Computed values

Within HSE06 ΔSCF on r2SCAN geometries, a Ga atom (neighbours O at 1.90, 1.98, 2.04 and 2.04 Å; H at 1.57 Å; nearest metal Ga at 3.12 Å; 1.57 Å from the defect) at an O vacancy holding two H (charge 0; as two H on metals; the missing O was bonded to 1 In and 2 Ga; nearest metals Ga at 2.0 Å, Ga at 2.2 Å, In at 2.3 Å, Ga at 2.8 Å and Ga at 3.5 Å) in amorphous In-Ga oxide (In:Ga = 1:2) (remark: not checked against measurements; a learned potential made the glass) is found to have a Ga 2p core-level binding energy shift relative to the Ga average in the defect-free film of -0.60 eV.

Within HSE06 ΔSCF, a Ga atom (bonded to 4 N at 1.92 to 1.95 Å; 2.2 Å from the defect's centre; 6.0 Å into the Al0.25Ga0.75N from the interface at the metal face (0001) of Al0.25Ga0.75N) at interstitial H (charge +1; 3.9 Å into the Al0.25Ga0.75N from the interface at the metal face (0001) of Al0.25Ga0.75N) in a stack of Si3N4/Al0.25Ga0.75N stack with interfaces on the polar Al0.25Ga0.75N faces (remark: atoms' shifts narrowly missed their lab check; one small model of the interface) is found to have a Ga 2p CLS vs. the mean BE in the defect-free Al0.25Ga0.75N interior of 0.45 eV.

The metal atom (of those within 4 Å) whose 1s level changes most at an O vacancy (charge +2) in In-Ga-Zn oxide (amorphous, 2:1:2 metal atomic ratio) was studied in HSE06 ΔSCF on r2SCAN geometries (remark: not checked against measurements; a learned potential made the glass; without the cell's charged background, about 0.2 eV higher per unit of positive charge; some sites include a lasting rearrangement of the glass), where its mean Ga 2p core-level binding-energy shift over 4 Ga sites (relative to the Ga mean in the defect-free film) equals 0.50 eV, its lowest shift in Ga 2p core-electron binding energy (ΔCEBE) among 4 gallium sites, measured from the gallium mean in the defect-free film equals 0.27 eV, its Ga 2p core-level shift (CLS) from the mean Ga 2p BE of the defect-free film, maximum across the 4 sites that are Ga equals 0.74 eV, its mean In 3d core-level binding-energy shift over 15 In sites (relative to the In mean in the defect-free film) equals 0.60 eV, its lowest shift in In 3d core-electron binding energy (ΔCEBE) among 15 indium sites, measured from the indium mean in the defect-free film equals 0.20 eV and its In 3d core-level shift (CLS) from the mean In 3d BE of the defect-free film, maximum across the 15 sites that are In equals 1.14 eV.

Within r2SCAN ΔSCF, a Ga atom (neighbours O at 1.80, 1.87 and 1.94 Å; H at 1.61 Å; nearest metal Ga at 3.19 Å; 1.61 Å from the defect) at an O vacancy holding two H (charge +2; as one H on metal and a hydroxyl; the missing O was bonded to 2 Ga and 1 Zn; nearest metals Ga at 1.8 Å, Zn at 2.2 Å, Ga at 2.9 Å, Zn at 3.1 Å and Ga at 3.2 Å) in amorphous Ga-Zn-O with Ga:Zn = 1:1 (remark: not checked against measurements; a learned potential made the glass; without the cell's charged background, about 0.2 eV higher per unit of positive charge) is found to have a Ga 2p core-level binding energy shift relative to the Ga average in the defect-free film of 0.48 eV.

A Ga atom (neighbours O at 1.80, 1.84, 1.85 and 1.91 Å; nearest metal In at 3.11 Å; 3.76 Å from the defect) at interstitial H (charge +1; as a hydroxyl; nearest metals Ga at 2.4 Å, Ga at 2.6 Å, In at 2.8 Å, In at 3.1 Å and Zn at 3.3 Å) in low-density a-InGaZnO4 (ρ = 5.24 g/cm³) was studied in r2SCAN ΔSCF (remark: not checked against measurements; a learned potential made the glass; includes a lasting rearrangement of the glass; without the cell's charged background, about 0.2 eV higher per unit of positive charge), where its Ga 2p core-level binding energy shift relative to the Ga average in the defect-free film equals 0.32 eV.

Within r2SCAN ΔSCF, a Ga atom (neighbours O at 1.89, 1.95, 1.97 and 1.98 Å; H at 1.65 Å; nearest metal Ga at 3.10 Å; 1.65 Å from the defect) at an O vacancy holding one H (charge +1; as H on metal; the missing O was bonded to 1 In and 2 Ga; nearest metals In at 1.6 Å, Ga at 1.9 Å, Ga at 3.2 Å, In at 3.2 Å and Ga at 3.3 Å) in amorphous In-Ga-O with In:Ga = 2:1 (remark: not checked against measurements; a learned potential made the glass; includes a lasting rearrangement of the glass; without the cell's charged background, about 0.2 eV higher per unit of positive charge) is found to have a Ga 2p core-level binding energy shift relative to the Ga average in the defect-free film of -0.31 eV.

Within r2SCAN ΔSCF, a Ga atom (neighbours O at 1.81, 1.83, 1.83 and 1.84 Å; nearest metal In at 2.94 Å; 3.94 Å from the defect) at an O vacancy (charge +2; the missing O was bonded to 1 In and 2 Ga; nearest metals Ga at 2.2 Å, In at 2.2 Å, Ga at 2.8 Å, Zn at 3.0 Å and In at 3.1 Å) in In-Ga-Zn oxide (amorphous, 2:3:1 metal atomic ratio) (remark: not checked against measurements; a learned potential made the glass; without the cell's charged background, about 0.2 eV higher per unit of positive charge) is found to have a Ga 2p core-level binding energy shift relative to the Ga average in the defect-free film of -0.21 eV.

A Ga atom (neighbours O at 1.82, 1.93, 2.00 and 2.15 Å; H at 1.62 Å; nearest metal In at 2.92 Å; 1.62 Å from the defect) at an O vacancy holding one H (charge +1; as H on metal; the missing O was bonded to 2 In, 1 Ga and 1 Zn; nearest metals Ga at 1.8 Å, Zn at 2.1 Å, In at 2.2 Å, In at 2.5 Å and In at 3.4 Å) in In-Ga-Zn oxide (amorphous, 3:2:1 metal atomic ratio) was studied in LAK ΔSCF on r2SCAN geometries (remark: not checked against measurements; a learned potential made the glass; without the cell's charged background, about 0.2 eV higher per unit of positive charge), where its Ga 2p core-level binding energy shift relative to the Ga average in the defect-free film equals 0.10 eV.

A Ga atom (with a share of the trapped electrons; neighbours O at 1.88, 1.90 and 2.03 Å; nearest metal Zn at 2.47 Å; 1.57 Å from the defect) at an O vacancy with one H 3.9 Å away (charge -1; as H on metal; the missing O was bonded to 1 Ga and 3 Zn; the metals nearest to the vacant site are Ga at 1.6 Å, Zn at 1.6 Å, Ga at 2.0 Å, Ga at 3.2 Å and Ga at 3.3 Å) in In-Ga-Zn oxide (amorphous, 1:3:2 metal atomic ratio) was studied in LAK ΔSCF on r2SCAN geometries (remark: not checked against measurements; a learned potential made the glass; it may ionize in a larger cell; metals trap two of the electrons, and in HSE06 such forms are almost never as stable as charge +1; without the cell's charged background, about 0.2 eV higher per unit of positive charge), where its Ga 2p core-level binding energy shift relative to the Ga average in the defect-free film equals -0.85 eV.

Within r2SCAN ΔSCF on HSE06 geometries, a Ga atom (bonded to 3 N at 1.93 to 2.00 Å and 1 O at 2.10 Å; 0.0 Å from the defect's centre; 0.7 Å into the Al0.25Ga0.75N from the interface at the metal face (0001) of Al0.25Ga0.75N) at a Ga dangling bond (backed by three N) (charge +1; 0.7 Å into the Al0.25Ga0.75N from the interface at the metal face (0001) of Al0.25Ga0.75N) in a stack of SiO2/Al0.25Ga0.75N stack with interfaces on the polar Al0.25Ga0.75N faces (remark: atoms' shifts narrowly missed their lab check; one small model of the interface) is found to have a Ga 2p CLS vs. the mean BE in the defect-free Al0.25Ga0.75N interior of 1.22 eV.

A Ga atom (bonded to 3 N at 1.93 to 1.96 Å; 1.9 Å from the defect's centre; 4.4 Å into the GaN from the interface) (the lower in binding energy of 2 such) at an N vacancy (charge +1; 3.4 Å into the GaN from the interface) in a stack of SiO2-covered GaN(1-100) was studied in PBEsol ΔSCF on HSE06 geometries (remark: atoms' shifts narrowly missed their lab check; one small model of the interface), where its Ga 2p binding energy shift with respect to the same atom without the defect equals 0.43 eV, its initial-state term of ΔE_B(Ga 2p) relative to the same atom in the defect-free model equals 0.84 eV and its final-state contribution to the Ga 2p core-level shift relative to the same atom without the defect equals -0.41 eV.

Within LAK ΔSCF on r2SCAN geometries, a Ga atom (with a share of the trapped electrons; neighbours O at 1.86, 1.93 and 1.94 Å; nearest metal Ga at 2.51 Å; 2.6 Å from the defect) at interstitial H (charge -1; as a hydroxyl; nearest metals Zn at 2.5 Å, Ga at 2.5 Å, Ga at 2.5 Å, Ga at 2.6 Å and Ga at 2.8 Å) in amorphous Ga-Zn-O with Ga:Zn = 5:1 (remark: not checked against measurements; a learned potential made the glass; metals trap two of the electrons; includes a lasting rearrangement of the glass; without the cell's charged background, about 0.2 eV higher per unit of positive charge) is found to have a Ga 2p core-level binding energy shift relative to the Ga average in the defect-free film of -0.18 eV.

Within PBEsol ΔSCF on r2SCAN geometries, a Mg-for-Ga substitution complexed with a vacancy on the As sublattice in zincblende GaAs (charge +2, atom: Ga with 3 As at 2.39 to 2.40 Å, 3.0 Å from the defect) (remark: such values missed their lab check, which had only other elements; one k-point can split like atoms by about 0.3 eV; less sure, as charge may have moved towards the hole) is found to have a Ga 2p core-level shift relative to the perfect crystal of 0.83 eV.

Within r2SCAN ΔSCF on HSE06 geometries, a Ga atom (bonded to 3 N at 1.92 to 1.93 Å; 2.0 Å from the defect's centre; 5.9 Å into the GaN from the interface at the Ga face (0001) of GaN) at an N vacancy (charge +1; 6.0 Å into the GaN from the interface at the N face (000-1) of GaN) in a stack of Si3N4/GaN stack with interfaces on the polar GaN faces (remark: atoms' shifts narrowly missed their lab check; one small model of the interface) is found to have a Ga 2p binding energy shift with respect to the same atom without the defect of 0.55 eV.

A Ga atom (neighbours O at 1.82, 1.85 and 1.90 Å; H at 1.64 Å; nearest metal Ga at 3.03 Å; 1.64 Å from the defect) at an O vacancy holding one H (charge -1; as H on metal; the missing O was bonded to 1 Ga and 2 Zn; nearest metals Ga at 1.8 Å, Zn at 1.9 Å, Zn at 2.5 Å, Ga at 2.9 Å and Zn at 3.4 Å) in In-Ga-Zn oxide (amorphous, 1:3:6 metal atomic ratio) was studied in LAK ΔSCF on r2SCAN geometries (remark: not checked against measurements; a learned potential made the glass; it may ionize in a larger cell; metals trap two of the electrons, and in HSE06 such forms are almost never as stable as charge +1; without the cell's charged background, about 0.2 eV higher per unit of positive charge), where its Ga 2p core-level binding energy shift relative to the Ga average in the defect-free film equals -0.21 eV.

Within PBEsol ΔSCF on r2SCAN geometries, a Ga-for-Al substitution complexed with a Si-for-Al substitution in wurtzite AlN (space group No. 186) (charge -1, atom: Ga with 4 N at 2.08 to 2.62 Å, part of the defect) (remark: such values missed their lab check, which had only other elements) is found to have a Ga 2p core-level binding energy shift relative to substitutional Ga on the Al site in charge state 0 of -1.40 eV.

Within r2SCAN ΔSCF on HSE06 geometries, a Ga atom (bonded to 4 O at 1.79 to 1.88 Å; 3.1 Å from the defect's centre; 0.3 Å into the amorphous InGaZnO4 from the interface) at an O vacancy with added H (charge +3; 2.1 Å into the amorphous InGaZnO4 from the interface) in a stack of Al2O3 on InGaZnO4 (both amorphous) (remark: atoms' shifts narrowly missed their lab check; one small model of the interface; includes a wider rearrangement of the stack; an unsure alignment; atoms move off their sites; the passivant doesn't stay bonded at the defect) is found to have a Ga 2p BE shift (reference: mean peak position inside the amorphous InGaZnO4, defect absent) of 0.45 eV.

Within HSE06 ΔSCF on r2SCAN geometries, a Ga atom (neighbours O at 1.82, 1.84, 1.86 and 1.89 Å; nearest metal Zn at 2.94 Å) in In-Ga-Zn oxide (amorphous, 2:1:3 metal atomic ratio) (undefected host, quenched structure no. 3) (remark: not checked against measurements; a learned potential made the glass) is found to have a Ga 2p core-level binding energy shift relative to the Ga average in the defect-free film of 0.33 eV.

A metal with a share of the trapped electrons at an O vacancy holding one H (charge -1; with two electrons trapped on metals) in In-Ga-Zn oxide (amorphous, 5:1:6 metal atomic ratio) was studied in r2SCAN ΔSCF (remark: not checked against measurements; a learned potential made the glass; without the cell's charged background, about 0.2 eV higher per unit of positive charge; most sites may ionize in a larger cell; most sites are probably less stable than at charge +1), where its mean Ga 2p core-level binding-energy shift over 5 Ga sites (relative to the Ga mean in the defect-free film) equals -0.57 eV, its lowest shift in Ga 2p core-electron binding energy (ΔCEBE) among 5 gallium sites, measured from the gallium mean in the defect-free film equals -0.86 eV, its Ga 2p core-level shift (CLS) from the mean Ga 2p BE of the defect-free film, maximum across the 5 sites that are Ga equals -0.20 eV, its mean Zn 2p core-level binding-energy shift over 11 Zn sites (relative to the Zn mean in the defect-free film) equals -0.13 eV, its lowest shift in Zn 2p core-electron binding energy (ΔCEBE) among 11 zinc sites, measured from the zinc mean in the defect-free film equals -0.50 eV and its Zn 2p core-level shift (CLS) from the mean Zn 2p BE of the defect-free film, maximum across the 11 sites that are Zn equals 0.29 eV.

Within LAK ΔSCF on r2SCAN geometries, a Ga atom (with a share of the trapped electrons; neighbours O at 1.94, 1.94, 1.95 and 2.22 Å; nearest metal Ga at 2.42 Å; 1.72 Å from the defect) at an O vacancy (charge 0; the missing O was bonded to 3 Ga; nearest metals Ga at 1.2 Å, Ga at 1.7 Å, Ga at 3.0 Å, Zn at 3.1 Å and Ga at 3.5 Å) in In-Ga-Zn oxide (amorphous, 1:4:1 metal atomic ratio) (remark: not checked against measurements; a learned potential made the glass) is found to have a Ga 2p core-level binding energy shift relative to the Ga average in the defect-free film of -0.67 eV.

A Ga atom (bonded to 1 O at 1.91 Å, 2 N at 1.92 to 1.93 Å and 1 F at 1.95 Å; bonded to the added F; 0.6 Å into the GaN from the interface at the Ga face (0001) of GaN) at an N vacancy with added F (charge 0; 0.4 Å into the GaN from the interface at the Ga face (0001) of GaN) in a stack of Al2O3-covered GaN(0001) was studied in r2SCAN ΔSCF on HSE06 geometries (remark: atoms' shifts narrowly missed their lab check; one small model of the interface; the glass has partly ordered), where its Ga 2p CLS vs. the mean BE in the defect-free GaN interior equals 1.10 eV.

Within r2SCAN ΔSCF, a Ga atom (with a share of the trapped electrons; neighbours O at 1.84, 1.91 and 1.94 Å; nearest metal Ga at 2.47 Å; 2.56 Å from the defect) at interstitial H (charge -1; as a hydroxyl; nearest metals Zn at 2.4 Å, Zn at 2.5 Å, Ga at 2.6 Å, Zn at 2.7 Å and Ga at 3.2 Å) in amorphous Ga-Zn-O with Ga:Zn = 1:2 (remark: not checked against measurements; a learned potential made the glass; the structure isn't a minimum in HSE06; metals trap two of the electrons, and in HSE06 such forms are almost never as stable as charge +1; includes a lasting rearrangement of the glass; without the cell's charged background, about 0.2 eV higher per unit of positive charge) is found to have a Ga 2p core-level binding energy shift relative to the Ga average in the defect-free film of -0.01 eV.

A Ga atom (with a share of the trapped electrons; neighbours O at 1.84, 1.88 and 1.94 Å; nearest metal In at 2.90 Å; 1.72 Å from the defect) at an O vacancy (charge 0; the missing O was bonded to 3 In and 1 Ga; nearest metals Ga at 1.7 Å, In at 1.9 Å, In at 2.4 Å, In at 2.9 Å and In at 3.5 Å) in In-Ga-Zn oxide (amorphous, 10:1:1 metal atomic ratio) was studied in HSE06 ΔSCF on r2SCAN geometries (remark: not checked against measurements; a learned potential made the glass), where its Ga 2p core-level binding energy shift relative to the Ga average in the defect-free film equals -0.37 eV.

A Ga atom (with a share of the trapped electrons; neighbours O at 1.84, 1.94 and 2.02 Å; nearest metal In at 2.79 Å; 4.09 Å from the defect) at an O vacancy holding one H (charge -1; as H on metal; the missing O was bonded to 1 In and 2 Ga; nearest metals Ga at 1.7 Å, In at 2.0 Å, Ga at 3.0 Å, Ga at 3.5 Å and Ga at 3.5 Å) in amorphous In-Ga-O with In:Ga = 1:1 was studied in HSE06 ΔSCF on r2SCAN geometries (remark: not checked against measurements; a learned potential made the glass; it may ionize in a larger cell; metals trap two of the electrons, and in HSE06 such forms are almost never as stable as charge +1; includes a lasting rearrangement of the glass; without the cell's charged background, about 0.2 eV higher per unit of positive charge), where its Ga 2p core-level binding energy shift relative to the Ga average in the defect-free film equals -0.86 eV.